First-principles data

r²SCAN predicts that the (11-20) surface of LiLuTe2 (space group P-3m1) (8.4 Å film) has a VBM depth below vacuum of 5.59 eV.
HSE gives the (100) surface of TlSe-type InGaTe2 (space group I4/mcm) (12.4 Å film) a VBM depth below vacuum of 5.36 eV.